At the RPBE level, a (0001) slab of Ru$_{3}$Mo (P$\bar{6}$m2) shows a RPBE ΔE$_{ads}$(*H) of -0.44 eV, a RPBE-calculated adsorption energy E$_{ads}$ for CO of -1.64 eV and a relative adsorption energy E$_{ad}$(H) − E$_{ad}$(CO) at the RPBE level of 1.20 eV.

At the RPBE level, a (001) slab of Ni$_{3}$Co$_{2}$P$_{3}$ (I4/mmm) (slab: large) shows a RPBE ΔE$_{ads}$(*H) of -0.17 eV, a RPBE ΔE$_{ads}$(*S) of -0.08 eV and a hydrogen adsorption energy minus sulfur adsorption energy calculated with the RPBE functional of -0.08 eV.

According to RPBE, a (20$\bar{1}$) slab of Mo$_{2}$Nb$_{3}$IrTe$_{8}$ (Cm) (remark: relaxed again to a c axis 20% longer than its try's) has a RPBE ΔE$_{ads}$(*H) of -0.35 eV, a RPBE ΔE$_{ads}$(*S) of -0.39 eV and a hydrogen adsorption energy minus sulfur adsorption energy calculated with the RPBE functional of 0.05 eV.

At the RPBE level, a (11$\bar{2}$0) slab of NiAs-type BiPt (P6$_{3}$/mmc) shows a RPBE ΔE$_{ads}$(*H) of -0.18 eV.

At the RPBE level, a (001) slab of Al$_{3}$Ti$_{4}$Si$_{5}$ (Amm2) shows a RPBE ΔE$_{ads}$(*H) of 0.27 eV.

At the RPBE level, a (001) slab of Pb$_{2}$InCu (I4/mcm) (slab: large) shows a RPBE ΔE$_{ads}$(*H) of 0.66 eV.

According to RPBE, a (100) slab of Ga$_{5}$ZnIr$_{6}$ (Immm) has a RPBE ΔE$_{ads}$(*H) of -0.53 eV, a RPBE-calculated adsorption energy E$_{ads}$ for OH of 0.34 eV and a relative adsorption energy E$_{ad}$(H) − E$_{ad}$(OH) at the RPBE level of -0.87 eV.

At the RPBE level, a (111) slab of Co$_{2}$CaB$_{2}$ (Fddd) (slab: large) shows a RPBE ΔE$_{ads}$(*H) of -0.74 eV, a RPBE ΔE$_{ads}$(*N) of -1.28 eV and a hydrogen adsorption energy minus nitrogen adsorption energy calculated with the RPBE functional of 0.54 eV.

At the RPBE level, a (221) slab of Al$_{4}$Ga$_{7}$AgTi$_{4}$ (P4/mmm) shows a RPBE ΔE$_{ads}$(*H) of -0.19 eV.

According to RPBE, a (010) slab of Cu$_{2}$Fe$_{2}$Si (Cmcm) has a RPBE ΔE$_{ads}$(*H) of -0.19 eV, a RPBE-calculated adsorption energy E$_{ads}$ for CH$_{3}$ of 1.13 eV and a relative adsorption energy E$_{ad}$(H) − E$_{ad}$(CH$_{3}$) at the RPBE level of -1.32 eV.

At the RPBE level, a (0001) slab of Ag$_{6}$Pd$_{9}$CsS$_{2}$ (P$\bar{3}$) shows a RPBE ΔE$_{ads}$(*H) of -0.07 eV.

According to RPBE, the (01-14) surface of Y6GeTe5 (P-3m1) has a RPBE ΔE$_{ads}$(*H) of 0.05 eV.